Calculated properties

Task: estimate the r²SCAN result for Ca4LaSbTe4 [I4/m, tetragonal].
Answer: volume 33.2 A^3/atom

Q: What does GGA-PBE give for KMnZrF7 (potassium manganese zirconium fluoride) [Cmcm, orthorhombic]?
A: The volume is 15.4 A^3/atom.

Task: estimate the GGA-PBE result for Hf5NiAu4 intermetallic [P4/n, tetragonal].
Answer: volume 19.1 A^3/atom

Q: What does r²SCAN give for NiBe3P2 (nickel beryllium phosphide) [Pn-3m, cubic]?
A: The volume is 11.4 A^3/atom.